Simulation summary

| crystal | symmetry | system | method | electron affinity (EA) [eV] |
|---|---|---|---|---|
| KRhTe2(10-10) | P-3m1 | t_film = 17.7 Å | DFT-LDA | 3.90 |
| SrPS4 | P-1 | (010) surface, 12.7 Å film | HSE06 hybrid DFT | 3.67 |